hydroxylated m-HfO<sub>2</sub>(001) at a bridging OH coverage of 7.6 nm⁻², Zn atom (in C2H5Zn; bonded to C, and to 3 O of the surface) of the adsorbed product of the step O-H* + ZnEt2 → O-ZnEt* + C2H6, coverage 0.95 per nm²
functional: r2SCAN+rVV10
remark: the product may have lower forms
bond distance R(Zn–C): 1.95 Å
shortest Zn(adsorbate)–O(surface) bond length: 2.01 Å
d<sub>max</sub>(Zn–O_surf): 2.08 Å
height h above the top non-H atom of the adsorbate-free slab: 0.9 Å